First-principles data

Y6Rh5Ga in Immm, (001) slab, 21.7 Å thick film by r2SCAN+rVV10 -> work function 3.45 eV
marcasite-type RuN2, substitutional chlorine impurity at the nitrogen site, 1/16 substitution by r2SCAN+rVV10 -> density of states within about 0.4 eV of the Fermi level 0.384 states/eV per atom
ordered Ga0.5Al0.5Te0.5Se0.5 in P3m1, neutral missing aluminum atom (site 3 of 4), 48-atom host supercell by r2SCAN+D3(BJ) -> mean outward shift of the defect site's first shell of neighbours -0.671 Å, largest shift of a host atom 1.236 Å
Ni2Fe2CoPd2 in Pm by EAM (force field) -> shear modulus (Hill average) 52.03 GPa, Young's modulus (Hill average) 140.5 GPa, highest zone-centre vibration of the computed cell 284.1 cm⁻¹, energy of mixing from Ni2Fe2Co3 and Ni2Fe2Pd3 in the R3m structure 2.941 meV/atom, Poisson's ratio (Hill average) 0.350, longitudinal speed of sound in a polycrystal 4.860 km/s
V4AuC2S in P-6m2 by hybrid DFT (HSE06) -> density of states within about 0.4 eV of the Fermi level 0.459 states/eV per atom
TiIrCo4 in F-43m, Nb substituting for Ti, 12.5% Nb by DFT (PBEsol) -> lattice constant a 6.562 Å, mean distance from the doped site to its 16 nearest neighbours 2.760 Å, change in volume per atom 0.188 %
austenite (Fe), substitutional platinum atom, 1/27 substitution by DFT (PBEsol) (remark: doubtful) -> substitution energy -0.05 eV
GeSi3C3Sn in C2, neutral C vacancy (site 4 of 4), 32-atom cell, from the pure elements by PBEsol+D3(BJ) (remark: doubtful: it includes the strain energy of another functional's geometry) -> defect formation energy 2.23 eV
ZnInGeAs3 in Cm, substitutional copper impurity at the zinc site, 1/6 substitution by hybrid DFT (HSE06) -> density of states within about 0.4 eV of the Fermi level 0.120 states/eV per atom
MnFe4Co2 in Fmm2, substitutional gallium impurity at the cobalt site (site 2 of 2), 25% Ga doping by optB88-vdW -> density of states within about 0.4 eV of the Fermi level 1.137 states/eV per atom, spin polarisation near the Fermi level 0.29 %, net spin moment of the cell 24.38 μB, largest spin moment on one atom 2.545 μB
Ti2HfMoC4 in C2/m, (010) slab, 7.7 Å thick film by DFT (PBEsol) -> surface energy 3.45 J/m²
Rh4Ni in I4/m by DFT (PBEsol) -> volume 12.9 Å³ per atom
Zr2PdAu3 in P4mm, neutral B interstitial, 24-atom cell, from the pure elements by WC (remark: doubtful: it includes the strain energy of another functional's geometry) -> defect formation energy 0.40 eV
WCu4Al3 in P4/mmm, (110) slab, 3.9 Å thick film by hybrid DFT (HSE06) -> work function 4.35 eV
ZnSiO3 in Ibam, substitutional sulfur impurity at the oxygen site (site 1 of 3), 1/24 substitution by DFT (r2SCAN) -> substitution energy 2.76 eV
CuGa3Al2O8 in Imm2, N substituting for O (next to 2 Al and 2 Ga), 1 in 16 by DFT (r2SCAN) -> lattice constant a 5.754 Å, lattice constant b 5.864 Å, lattice constant c 8.165 Å, mean distance from the doped site to its 4 nearest neighbours 1.912 Å, change in volume per atom 0.185 %
Ir7Ga in Fm-3m, substitutional nickel impurity at the iridium site (next to 12 Ir), 3.57% Ni doping by hybrid DFT (HSE06) -> density of states within about 0.4 eV of the Fermi level 0.547 states/eV per atom
TiPt5Au3 in Imm2 by EAM (force field) -> volume 15.9 Å³ per atom
W4Mo3 in C2/m, (110) slab, 4.3 Å thick film by PET-OMAD-S (machine-learned potential) -> surface energy 3.43 J/m²
B11 TiAg in P4/nmm by DFT-LDA -> density of states within about 0.4 eV of the Fermi level 0.604 states/eV per atom
CaCo2B2N in I4/mmm by PET-OMat-S (machine-learned potential) -> bulk modulus 177 GPa
α-Gd2NCl3 by DFT (PBEsol) -> largest spin moment on one atom 6.843 μB
ZrAu2, film with its surfaces parallel to the (100) planes, roughly 7 Å in thickness, outermost Au sites occupied by Cu by DFT (PBEsol) -> mean distance to the nearest neighbour 2.620 Å, height between the outermost atoms 4.883 Å, distance from a replaced site to the nearest atom of the rest of the film 2.627 Å
Hf2NiSi2 in C2/m, neutral Ni vacancy, 30-atom cell by hybrid DFT (HSE06) (remark: doubtful: the average over energy may be far from the value at the Fermi level itself, and can even change the other way) -> density of states within about 0.4 eV of the Fermi level 0.360 states/eV per atom
TiAgAl2 in P4mm, (110) slab, 4.2 Å thick film by DFT-LDA -> density of states within about 0.2 eV of the Fermi level 1.091 states/eV per atom
Pb3O4 in Pbam, substitutional cobalt impurity at the lead site (site 1 of 2), 1/12 substitution by r2SCAN0 -> calculated widest gap near the Fermi level 2.037 eV, calculated gap between filled and empty levels 2.037 eV, net spin moment of the cell 1 μB, largest spin moment on one atom 1.438 μB [measured: undoped Pb3O4 (red lead, P42/mbc): band gap 2.25 eV]
ordered AlAs0.6Sb0.4 in R3m, (11-20) slab, 6.2 Å thick film by HISS+SOC -> electron affinity 4.85 eV
V6WGe in Amm2, neutral germanium on the vanadium site (site 3 of 4), 32 atoms per supercell, pure elements as reference by PET-MAD-S 1.6 (machine-learned potential) -> defect formation energy 0.27 eV
Mg5Y in R32 by mTASK -> density of states within about 0.2 eV of the Fermi level 0.445 states/eV per atom
HfNb2IrO8 in Cmmm, (010) slab, 10.2 Å thick film by hybrid DFT (HSE06) (remark: doubtful: the run may have ended in a false, metastable or unconverged electronic or spin state) -> density of states within about 0.2 eV of the Fermi level 0.156 states/eV per atom
Sc2Zn3In3 in Pmmm by HSEsol -> density of states within about 0.4 eV of the Fermi level 0.371 states/eV per atom
NbNiSi in Imma, neutral missing niobium atom, 36-atom host supercell by HISS -> density of states within about 0.4 eV of the Fermi level 0.426 states/eV per atom